| Compound | Case | Method | Se-Si internuclear distance across the new bond in the optimized product structure [Å] | H-Si internuclear distance across the new bond in the optimized product structure [Å] |
|---|---|---|---|---|
| H/Si(001)-(2×1), H-covered everywhere but the reaction site | reaction H2Se(g) → SeH* + H* (dissociative adsorption) at the two atoms of one dimer (bare Si and bare Si), slab model with a 2.36 nm² lateral cell | r²SCAN+rVV10 | 2.30 | 1.49 |